{"compound": "InGaZnO4", "space_group": "P2/m", "system": "Mg on Zn's site next to N on O's site, an ordered alloy", "method": "DFT-HSE06", "metastable transition level above valence band (+3/+2) [eV]": 0.81, "metastable transition level below conduction band (+3/+2) [eV]": 2.18, "metastable transition level above valence band (+2/+1) [eV]": 1.12, "metastable transition level below conduction band (+2/+1) [eV]": 1.86, "metastable transition level above valence band (+1/0) [eV]": 0.61, "metastable transition level below conduction band (+1/0) [eV]": 2.37}
{"compound": "α-quartz silicon(IV) oxide", "space_group": "P3221, No. 154", "system": "complex formed by a Ga dopant on a Si site and Cu in an interstitial position (Ga_Si–Cu_i)", "method": "DFT-HSE06", "metastable transition level above valence band (0/-1) [eV]": 7.51, "metastable transition level below conduction band (0/-1) [eV]": 0.27}
{"compound": "m-zirconium(IV) oxide", "system": "complex formed by a Cl dopant on an O site and a Nb dopant on a Zr site (Cl_O–Nb_Zr)", "method": "DFT-HSE06", "metastable transition level above valence band (+4/+3) [eV]": 0.67, "metastable transition level below conduction band (+4/+3) [eV]": 4.54, "metastable transition level above valence band (+3/+2) [eV]": 0.16, "metastable transition level below conduction band (+3/+2) [eV]": 5.05}
{"compound": "carbon (C)", "space_group": "Fd-3m, No. 227", "system": "complex formed by substitutional P and substitutional Si (P_C–Si_C)", "method": "DFT-HSE06", "remark": "the host may rearrange around P_C–Si_C(-3)", "metastable transition level above valence band (-2/-3) [eV]": 4.84, "metastable transition level below conduction band (-2/-3) [eV]": 0.47}
{"compound": "disilicon dinitride oxide (Si2N2O)", "space_group": "Cmc21, No. 36", "system": "complex formed by the O vacancy and H in an interstitial position (V_O–H_i)", "method": "DFT-r2SCAN", "remark": "the atom fills the vacancy", "metastable transition level above valence band (+1/0) [eV]": 3.21, "metastable transition level above valence band (0/-1) [eV]": 2.95}
{"compound": "m-hafnium(IV) oxide", "system": "complex formed by a Ba dopant on a Hf site and a Si dopant on a Hf site (Ba_Hf–Si_Hf)", "method": "DFT-r2SCAN", "remark": "the host may rearrange around Ba_Hf–Si_Hf(0)", "metastable transition level above valence band (0/-1) [eV]": 1.01}
{"compound": "hafnon (hafnium(IV) silicate)", "system": "complex formed by an Y dopant on a Hf site and the O vacancy (Y_Hf–V_O)", "method": "DFT-HSE06", "metastable transition level above valence band (+1/0) [eV]": 3.89, "metastable transition level below conduction band (+1/0) [eV]": 3.35, "metastable transition level above valence band (0/-1) [eV]": 3.42, "metastable transition level below conduction band (0/-1) [eV]": 3.82}
{"compound": "HfZrO4", "space_group": "Pc", "system": "La on Zr's site next to Ta on Hf's site, an ordered alloy", "method": "DFT-HSE06", "remark": "some electrons of La_Zr–Ta_Hf(-4) may be the host's own", "metastable transition level above valence band (-3/-4) [eV]": 5.14, "metastable transition level below conduction band (-3/-4) [eV]": 0.44}